Within r²SCAN+rVV10, the band of the umbrella of CH3 bonded to C (mixed with the bend of CH bonded to two C and O; 5 modes per cell) at the reacting site after the step O-SiMe3* + [AlMe2(OiPr)]2 → O-Al2Me3(OiPr)2* + SiMe4 (earlier: SiMe3(NMe2) binds at O-H and loses NMe2 as HNMe2) on hydroxylated (101) face of α-cristobalite SiO₂ with 4.9 OH nm⁻² present as single silanols (1.6 nm² supercell) (remark: the product may have lower forms) is found to have an assigned motion's contribution to the vibrational band of 71 %.